Formula, Space group, System, Functional, Remark, Result
orthorhombic Ru₂Si, Pnma, "self-supporting film (orientation (010), thickness 0.4 nm), 2 monolayers", PBEsol on rescaled r²SCAN geometries, -, DOS at EF 0.698 states/(eV atom)
dissociation of adsorbed SiH into adsorbed H and Si on Ru(10-15), -, -, rev-vdW-DF2, this method missed its lab check, "intrinsic activation energy of the surface step, from the adsorbed reactant 0.02 eV"
gas-phase dissociative electron attachment e⁻ + HfF2(NMe2) → HfF(NMe2) + F⁻, -, -, PBE0-D3(BJ)//ωB97X-D3(BJ), not checked against measurements, thermochemical threshold at 0 K 3.57 eV
clean RuAl(110), -, "In atom (in CH3In; bonded to C, and to 2 Ru and 2 Al of the surface) of reacted InMe3 (split into CH3In (on Al and Ru) and 2 × CH3 (on Al and Ru)), adsorbed at an areal density of 1.00/nm²", r²SCAN ΔSCF on r²SCAN+rVV10 geometries, "its lab check passed, but had no case like this; its calibration, in a metal, may not carry over; other products may be lower", Fermi-referenced In 3d5/2 XPS binding energy calibrated to a single measured peak 443.75 eV
rutile TiO2 with 1 W for Ti and 2 N for O in 8 formula units, -, "lowest arrangement found, stress-free, space group Cm", r²SCAN+rVV10, not checked against measurements, avg. bond distance for Ti 1.959 angstrom; minimum Ti bond distance d_min 1.861 angstrom; Ti effective coordination number 5.8; maximum displacement d_max of Ti from its ideal site 0.12 angstrom; avg. bond distance for W 1.910 angstrom; minimum W bond distance d_min 1.785 angstrom
gas-phase electron-impact dissociative ionization e + InCl(NH₂)₂ → In(NH₂)₂⁺ + Cl + 2e, -, -, PBE0-D3(BJ)//ωB97X-D3(BJ), not checked against measurements, thermochemical threshold at 0 K 10.64 eV
monoclinic P21/c Hf₀.₅Zr₀.₅O₂ with 3.12% cation-site Sr doping and 1.56% of O sites vacant for charge compensation, -, "lattice-matched to the polar phase's (001) plane under +3% biaxial strain, own minimum-energy orientation, cation disorder from a single Zr₁₆Hf₁₅SrO₆₃ SQS", r²SCAN+rVV10, not checked against measurements, short lattice constant of the pseudocubic cell 5.109 angstrom; intermediate edge length of the pseudocubic cell 5.197 angstrom; longest pseudocubic lattice constant 5.420 angstrom
"methylated amorphous SiO2 (a model of SiOCH), with 2.8 Si-CH3 and 1.4 OH per nm²", -, "reaction Ru(tmm)(CO)3 → Ru(tmm)(CO)2* + CO (Ru(tmm)(CO)3 = tricarbonyl(trimethylenemethane)ruthenium), 1.45 nm² cell", rev-vdW-DF2//r²SCAN+rVV10, not checked against measurements; one patch of a glass that a learned potential made; the slab may have a lower form, "reaction energy with the products still adsorbed, referenced to the separated reactants 0.84 eV; ΔEr for non-interacting reactants going to non-interacting products 1.23 eV; desorption energy of the gaseous by-product 0.38 eV"